Calculated properties

## Gd0.625Y0.375AlO3 (space group Pnma), random alloy
r²SCAN results
mean sizes of spin moments in atomic spheres (Gd): 6.86 μB

## C (space group Fd-3m), Mg on C's site next to Sn on C's site
HSE06 results
remark: shallow levels aren't counted
highest stable charge: 2 e
lowest stable charge: -2 e

## CdTe (space group P6422), F on Te's site, in the growth that favours it most
r²SCAN+rVV10 with HSE06 band edges results
formation energy with Fermi level at valence band top (charge +1): 0.63 eV
formation energy with Fermi level at valence band top (charge 0): 1.54 eV
formation energy with Fermi level at valence band top (charge -1): 2.62 eV

## MnP-type palladium monosilicide (space group Pnma), single phosphorus impurity atom
r²SCAN results
remark: it replaces Si; with a chemical potential of 0.0 eV for the replaced atom
heat of solution from its element: 0.55 eV

## Bi$_{3}$GaS$_{6}$ (space group Cmc2$_{1}$), lead at the bismuth position, site 8b, x/a = 0.19, y/b = 0.4, z/c = 0.07
HSE06 results
transition level above valence band (+3/+1): 0.54 eV
transition level below conduction band (+3/+1): 1.60 eV
transition level above valence band (+1/-1): 0.99 eV
transition level below conduction band (+1/-1): 1.15 eV

## zinc diarsenide (space group P4$_{3}$2$_{1}$2), selenium at the arsenic position, site 8b, x/a = 0.0, y/b = 0.98, z/c = 0.87
r²SCAN with HSE06 band edges results
transition level above valence band (+1/0): 1.19 eV
transition level below conduction band (+1/0): 0.54 eV

## CuSe$_{2}$Cl (space group P2$_{1}$/c)
HSE06 results
calculated layer band gap: 1.81 eV

## SrCaSe$_{2}$ (space group P4/nmm), vacancy on the selenium sublattice, Wyckoff 2c, x = 0.25, y = 0.25, z = 0.38
r²SCAN+rVV10 with HSE06 band edges results
remark: further charges may be stable
transition level above valence band (+2/+1): 1.45 eV
transition level below conduction band (+2/+1): 1.55 eV
transition level above valence band (+1/0): 2.49 eV
transition level below conduction band (+1/0): 0.50 eV

## cotunnite (PbCl2) (space group Pnma), (001) surface, ending in Cl over Pb
r²SCAN+rVV10 results
surface energy: 0.28 J/m²

## SrMg$_{5}$P$_{4}$ (space group P$\bar{3}$m1), (0001) slab, outermost layer a half-occupied layer of Mg, subsurface P
r²SCAN results
surface energy: 0.62 J/m²

## Ag$_{2}$Pd(SO$_{4}$)$_{2}$ (space group P$\bar{1}$), (001) slab, outermost layer O, subsurface AgO
r²SCAN results
tensile surface stress averaged over directions: 0.5 N/m

## potassium ozonide (space group I4/mcm), (101) slab, outermost layer O, subsurface O and K$_{2}$O$_{2}$
r²SCAN results
outer atoms move out from slab middle (O): -0.13 Å

## magnesium selenide (space group R3m), (11$\bar{2}$0) slab, outermost layer MgSe, subsurface MgSe
r²SCAN+rVV10 results
surface energy: 0.61 J/m²

## Sr$_{3}$MgPtO$_{6}$ (space group R$\bar{3}$c), fluorine at the oxygen position, in the growth regime where the defect forms most readily
r²SCAN with HSE06 band edges results
formation energy with Fermi level in mid gap: 2.02 eV

## zircon-type YAsO4 (space group I41/amd), Y on As's site, in the growth that favours it most
r²SCAN with HSE06 band edges results
formation energy with Fermi level at valence band top (charge +4): 0.83 eV
formation energy with Fermi level at valence band top (charge +3): 0.95 eV
formation energy with Fermi level at valence band top (charge +2): 1.93 eV
formation energy with Fermi level at valence band top (charge +1): 2.96 eV
formation energy with Fermi level at valence band top (charge -1): 7.50 eV
formation energy with Fermi level at valence band top (charge -2): 10.28 eV

## B$_{2}$AsP (space group P$\bar{4}$m2), vacancy on the phosphorus sublattice
DD-RSH-CAM results
transition level above valence band (0/-1): 0.67 eV
transition level below conduction band (0/-1): 1.12 eV
transition level above valence band (-1/-2): 1.20 eV
transition level below conduction band (-1/-2): 0.59 eV

## ZnGa2GeN4 (space group I-42m), (101) surface, ending in half a plane of Zn over N, from the bulk band edges
HSE06 results
electron affinity: 3.35 eV

## A15 Nb$_{3}$Te, (111) slab, outermost layer a half-occupied layer of Te, subsurface 3 Nb
r²SCAN results
surface energy: 1.87 J/m²

## Ag2Ga2Se3S (space group C2), S vacancy
HSE06 results
transition level above valence band (+2/0): 0.64 eV
transition level below conduction band (+2/0): 1.01 eV
transition level above valence band (0/-1): 1.49 eV
transition level below conduction band (0/-1): 0.15 eV

## AgZn3InS5 (space group P1), interstitial H
HSE06 results
transition level above valence band (+1/-1): 2.02 eV
transition level below conduction band (+1/-1): 0.38 eV

## DyPdBi (space group F$\bar{4}$3m), vacancy on the palladium sublattice, in the growth regime where the defect forms most readily
r²SCAN with HSE06 band edges results
formation energy with Fermi level at valence band top (charge 0): 0.47 eV

## SrMn(CO$_{3}$)$_{2}$ (space group R$\bar{3}$), (0001) slab, outermost layer a half-occupied layer of Mn, subsurface CO$_{3}$, from the bulk band edges
HSE06 results
ionization potential: 5.34 eV

## thortveitite-type nickel pyroarsenate, (111) slab, outermost layer O, subsurface O and Ni, from the bulk band edges
r²SCAN+U results
electron affinity: 4.43 eV

## polar orthorhombic hafnia (space group Pca2$_{1}$), molybdenum at the hafnium position
r²SCAN with HSE06 band edges results
transition level above valence band (+2/+1): 2.31 eV
transition level below conduction band (+2/+1): 3.78 eV
transition level above valence band (+1/0): 2.60 eV
transition level below conduction band (+1/0): 3.48 eV
transition level above valence band (0/-1): 3.89 eV
transition level below conduction band (0/-1): 2.19 eV